Calculated properties

We ran HSE06 on HfO$_2$ (space group P4$_2$/nmc) and found that its computed E$_g$^dir is 6.445 eV. In experiments on HfO2 (phase not stated), the smallest direct gap is 5.9 eV. We ran LDA on ordered Ga$_{0.2}$Al$_{0.8}$Sb (space group Cm) (-1.2% biaxial strain parallel to (100)) and found that its computed E$_g$^dir is 0.884 eV. In experiments on Ga0.2Al0.8Sb (alloy, F-43m), the band gap is 1.49 eV (300 K, cast ingot, p-type 8.6e17 to 2.8e18 cm-3, optical).